| compound | system | functional | remark | result |
|---|---|---|---|---|
| outward diffusion of F at the Al-terminated NiAl(100) surface | the most weakly bound atom of an adsorbed layer of 4.5 F atoms/nm² (3 per cell), with the others left on the surface, from its most stable site up to 2.15 Å deep to that on the surface | BEEF-vdW on rescaled rev-vdW-DF2 geometries | not checked against measurements; metastable, as a structure with another adatom moved lies lower; a lower minimum on the inner side makes the barrier from there higher; the saddle leads to a state with another adatom moved | overall energy barrier without zero-point correction 0.72 eV |
| outward migration of carbon at the Si/Ti-terminated (0001) surface of Ti5Si3 | carbon at 2.1 atoms per nm², moving from its lowest energy minimum at depths of 2.15 to 4.3 Å to its lowest at depths up to 2.15 Å | r2SCAN+rVV10 on rescaled rev-vdW-DF2 geometries | not checked against measurements; the slab may have a lower magnetic state | overall energy barrier without zero-point correction 3.58 eV |
| amorphous-phase AlF3 | ligand transfer F* + AlH(CH3)2 → H* + AlF(CH3)2, which hands H to a top Al atom (originally bonded to 5 F), simulation cell with a 1.39 nm² cross-section parallel to the surface | r2SCAN+rVV10 | this method missed its lab check on barriers; a higher saddle may lie on the way; a more strongly bound state lies off this path; one site of one small amorphous model; the barrier may be largely the molecule's release from another site | highest overall barrier between any state and a later state, with the desorption step counted 1.86 eV |
| outward migration of atomic fluorine at the silicon-terminated (011) surface of IrSi | cell convention b < a < c, F, 1.3 nm⁻², most stable site with depth d ≤ 2.15 Å → most stable site on the surface | r2SCAN+rVV10 on rescaled rev-vdW-DF2 geometries | not checked against measurements; a host atom moved far off its site; the saddle leads to a state with a displaced host atom | overall energy barrier without zero-point correction 1.76 eV |
| diffusion of B toward the bulk at the stepped Rh(211) surface | boron at 1.4 atoms per nm², moving from its lowest energy minimum at depths up to 2.15 Å to its lowest at depths of 2.15 to 4.3 Å | rev-vdW-DF2 | not checked against measurements | overall energy barrier without zero-point correction 2.27 eV; zero-point energy correction to the barrier -0.03 eV; attempt frequency ν0 (T = 300 °C) 9.3e+12 s⁻¹ |
| a-Ta2O5 with 4.7 OH/nm² | etch step *Ta + *OH + HCl(g) → *Ta-Cl + H2O(g) (HCl turning OH into H2O), simulation cell with a 1.27 nm² cross-section parallel to the surface | rev-vdW-DF2//r2SCAN+rVV10 | not checked against measurements; a barrierless path may exist; a better way to the gas may need less; a higher saddle may lie on the way; one patch of a glass that a learned potential made; the saddle covers only a later part of the step; the surface is metastable, as it has a lower form | highest overall barrier between any state and a later state, with the desorption step counted 1.49 eV |
| Si penetration into Ir(111) | areal density 1.7 Si nm⁻², inward hop from the lowest-energy on-surface site to the lowest-energy site between 2.15 and 4.3 Å deep | r2SCAN+rVV10 on rescaled rev-vdW-DF2 geometries | not checked against measurements; the saddle leads to a state with a displaced host atom | overall energy barrier without zero-point correction 4.89 eV |
| α-quartz SiO2(10-10) with 7.6 vicinal silanols per nm² | etch step (*O)3Si(OH) + HF(g) + HF(g) → (*O)2SiF(OH) + *OH + HF(g) (HF breaking the Si-O back bond, with a second HF as the proton's relay), computational cell spanning 1.31 nm² in the surface plane | r2SCAN+rVV10 | this method missed its lab check on barriers; a better way to the gas may need less | maximum energy increase from any state to any later state along the reaction path, counting desorption 2.50 eV |